AMSET without the carriers' screening of phonons (r2SCAN's bands fitted to HSE06's, with spin-orbit coupling) predicts that LaWN3 (R3c) has a μ_n at 900 K from AMSET of 5 cm²/Vs, an AMSET power factor at 900 K and optimal electron doping of 17.5 μW/(cm K²), a S (AMSET, n_e = 10¹⁹ cm⁻³, T = 900 K) of -524 uV/K, a peak n-type ZT at 900 K with an assumed lattice thermal conductivity of 0.92, a second-best-axis μ_n at 900 K computed with AMSET of 5 cm²/Vs and an electron POP scattering rate at 900 K (undoped crystal) of 237.5 per ps.
AMSET without the carriers' screening of phonons (r2SCAN's bands fitted to HSE06's, with spin-orbit coupling) gives CaCo2O4 (Pnma) a μ_n at 900 K from AMSET of 1 cm²/Vs, an AMSET power factor at 900 K and optimal electron doping of 5.0 μW/(cm K²), a S (AMSET, n_e = 10¹⁹ cm⁻³, T = 900 K) of -660 uV/K, a peak n-type ZT at 900 K with an assumed lattice thermal conductivity of 0.42, a second-best-axis μ_n at 900 K computed with AMSET of 1 cm²/Vs and an electron POP scattering rate at 900 K (undoped crystal) of 311.2 per ps.
AMSET without the carriers' screening of phonons (r2SCAN's bands fitted to HSE06's, with spin-orbit coupling) predicts that ditellurium pentoxide (P21) has a μ_n at 900 K from AMSET of 2 cm²/Vs, an AMSET power factor at 900 K and optimal electron doping of 2.6 μW/(cm K²), a S (AMSET, n_e = 10¹⁹ cm⁻³, T = 900 K) of -452 uV/K, a peak n-type ZT at 900 K with an assumed lattice thermal conductivity of 0.19, a second-best-axis μ_n at 900 K computed with AMSET of 1 cm²/Vs and an electron POP scattering rate at 900 K (undoped crystal) of 776.2 per ps.
AMSET without the carriers' screening of phonons (r2SCAN's bands fitted to HSE06's, with spin-orbit coupling) gives Zn2CdMgO4 (I-42m) a μ_n at 900 K from AMSET of 23 cm²/Vs, an AMSET power factor at 900 K and optimal electron doping of 3.3 μW/(cm K²), a S (AMSET, n_e = 10¹⁹ cm⁻³, T = 900 K) of -265 uV/K, a peak n-type ZT at 900 K with an assumed lattice thermal conductivity of 0.24, a second-best-axis μ_n at 900 K computed with AMSET of 22 cm²/Vs and an electron POP scattering rate at 900 K (undoped crystal) of 237.9 per ps.
AMSET without the carriers' screening of phonons (r2SCAN's bands fitted to HSE06's, with spin-orbit coupling) predicts that Zn2TaN3 (Cmc21) has a μ_n at 900 K from AMSET of 7 cm²/Vs, an AMSET power factor at 900 K and optimal electron doping of 7.7 μW/(cm K²), a S (AMSET, n_e = 10¹⁹ cm⁻³, T = 900 K) of -426 uV/K, a peak n-type ZT at 900 K with an assumed lattice thermal conductivity of 0.41, a second-best-axis μ_n at 900 K computed with AMSET of 4 cm²/Vs and an electron POP scattering rate at 900 K (undoped crystal) of 271.9 per ps.
AMSET without the carriers' screening of phonons (r2SCAN's bands fitted to HSE06's, with spin-orbit coupling) predicts that AlCdCuS3 (Cm) has a μ_n at 900 K from AMSET of 44 cm²/Vs, an AMSET power factor at 900 K and optimal electron doping of 5.1 μW/(cm K²), a S (AMSET, n_e = 10¹⁹ cm⁻³, T = 900 K) of -256 uV/K, a peak n-type ZT at 900 K with an assumed lattice thermal conductivity of 0.36, a second-best-axis μ_n at 900 K computed with AMSET of 43 cm²/Vs and an electron POP scattering rate at 900 K (undoped crystal) of 145.1 per ps.
AMSET without the carriers' screening of phonons (r2SCAN's bands fitted to HSE06's, with spin-orbit coupling) predicts that CoLaN3 (C2/m) has a μ_n at 900 K from AMSET of 4 cm²/Vs, an AMSET power factor at 900 K and optimal electron doping of 11.4 μW/(cm K²), a S (AMSET, n_e = 10¹⁹ cm⁻³, T = 900 K) of -541 uV/K, a peak n-type ZT at 900 K with an assumed lattice thermal conductivity of 0.78, a second-best-axis μ_n at 900 K computed with AMSET of 4 cm²/Vs and an electron POP scattering rate at 900 K (undoped crystal) of 321.1 per ps.
AMSET without the carriers' screening of phonons (r2SCAN's bands fitted to HSE06's, with spin-orbit coupling) predicts that PbMg2GeP4 (I-4) has a μ_n at 900 K from AMSET of 31 cm²/Vs, an AMSET power factor at 900 K and optimal electron doping of 15.4 μW/(cm K²), a S (AMSET, n_e = 10¹⁹ cm⁻³, T = 900 K) of -393 uV/K, a peak n-type ZT at 900 K with an assumed lattice thermal conductivity of 0.93, a second-best-axis μ_n at 900 K computed with AMSET of 31 cm²/Vs and an electron POP scattering rate at 900 K (undoped crystal) of 97.9 per ps.
AMSET without the carriers' screening of phonons (r2SCAN's bands fitted to HSE06's, with spin-orbit coupling) gives MgSrBaP2 (Cmc21) a μ_n at 900 K from AMSET of 9 cm²/Vs, an AMSET power factor at 900 K and optimal electron doping of 9.2 μW/(cm K²), a S (AMSET, n_e = 10¹⁹ cm⁻³, T = 900 K) of -417 uV/K, a peak n-type ZT at 900 K with an assumed lattice thermal conductivity of 0.52, a second-best-axis μ_n at 900 K computed with AMSET of 6 cm²/Vs and an electron POP scattering rate at 900 K (undoped crystal) of 303.0 per ps.
AMSET without the carriers' screening of phonons (r2SCAN's bands fitted to HSE06's, with spin-orbit coupling) gives ilmenite-type ZnSnO3 (R-3) a μ_n at 900 K from AMSET of 22 cm²/Vs, an AMSET power factor at 900 K and optimal electron doping of 2.6 μW/(cm K²), a S (AMSET, n_e = 10¹⁹ cm⁻³, T = 900 K) of -245 uV/K, a peak n-type ZT at 900 K with an assumed lattice thermal conductivity of 0.19, a second-best-axis μ_n at 900 K computed with AMSET of 22 cm²/Vs and an electron POP scattering rate at 900 K (undoped crystal) of 305.4 per ps.
AMSET without the carriers' screening of phonons (r2SCAN's bands fitted to HSE06's, with spin-orbit coupling) predicts that nitratine (NaNO3) (R-3c) has a μ_n at 900 K from AMSET of 0.0 cm²/Vs, an AMSET power factor at 900 K and optimal electron doping of 0.9 μW/(cm K²), a S (AMSET, n_e = 10¹⁹ cm⁻³, T = 900 K) of -562 uV/K, a peak n-type ZT at 900 K with an assumed lattice thermal conductivity of 0.08, a second-best-axis μ_n at 900 K computed with AMSET of 0.0 cm²/Vs and an electron POP scattering rate at 900 K (undoped crystal) of 3017.9 per ps.
AMSET without the carriers' screening of phonons (r2SCAN's bands fitted to HSE06's, with spin-orbit coupling) predicts that Zn2TeSe (R3m) has a μ_n at 900 K from AMSET of 93 cm²/Vs, a S (AMSET, n_e = 10¹⁹ cm⁻³, T = 900 K) of -209 uV/K, a second-best-axis μ_n at 900 K computed with AMSET of 98 cm²/Vs, an electron POP scattering rate at 900 K (undoped crystal) of 100.4 per ps, a POP share of the total electron scattering rate at 900 K (pure crystal) of 95 % and an AMSET n-type conductivity at 900 K for n = 10¹⁹ cm⁻³ of 122 S/cm.
AMSET without the carriers' screening of phonons (r2SCAN's bands fitted to HSE06's, with spin-orbit coupling) gives Lu2UO6 (P2/c) (temperature: 900, bands: hse06, carriers: electrons, doping: 19) a μ_n at 900 K from AMSET of 0.0 cm²/Vs, a second-best-axis μ_n at 900 K computed with AMSET of 0.0 cm²/Vs, a POP share of the total electron scattering rate at 900 K (pure crystal) of 98 %, an electron POP scattering rate at 900 K (undoped crystal) of 758.4 per ps, a μ_n from AMSET at 900 K and 10¹⁹ electrons/cm³ of 0.0 cm²/Vs and an AMSET n-type conductivity at 900 K for n = 10¹⁹ cm⁻³ of 0.00 S/cm.
AMSET without the carriers' screening of phonons (r2SCAN's bands fitted to HSE06's, with spin-orbit coupling) predicts that CdBiO3 (R3) has a μ_n at 900 K from AMSET of 2 cm²/Vs, an AMSET power factor at 900 K and optimal electron doping of 4.1 μW/(cm K²), a S (AMSET, n_e = 10¹⁹ cm⁻³, T = 900 K) of -484 uV/K, a peak n-type ZT at 900 K with an assumed lattice thermal conductivity of 0.29, a second-best-axis μ_n at 900 K computed with AMSET of 1 cm²/Vs and an electron POP scattering rate at 900 K (undoped crystal) of 624.3 per ps.
AMSET without the carriers' screening of phonons (r2SCAN's bands fitted to HSE06's, with spin-orbit coupling) gives Zn3Se2S (Cc) a μ_n at 900 K from AMSET of 71 cm²/Vs, an AMSET power factor at 900 K and optimal electron doping of 4.9 μW/(cm K²), a S (AMSET, n_e = 10¹⁹ cm⁻³, T = 900 K) of -213 uV/K, a peak n-type ZT at 900 K with an assumed lattice thermal conductivity of 0.34, a second-best-axis μ_n at 900 K computed with AMSET of 70 cm²/Vs and an electron POP scattering rate at 900 K (undoped crystal) of 130.4 per ps.
AMSET without the carriers' screening of phonons (r2SCAN's bands fitted to HSE06's, with spin-orbit coupling) gives zircon-type scandium vanadate a μ_n at 900 K from AMSET of 3 cm²/Vs, an AMSET power factor at 900 K and optimal electron doping of 2.9 μW/(cm K²), a S (AMSET, n_e = 10¹⁹ cm⁻³, T = 900 K) of -424 uV/K, a peak n-type ZT at 900 K with an assumed lattice thermal conductivity of 0.21, a second-best-axis μ_n at 900 K computed with AMSET of 2 cm²/Vs and an electron POP scattering rate at 900 K (undoped crystal) of 561.3 per ps.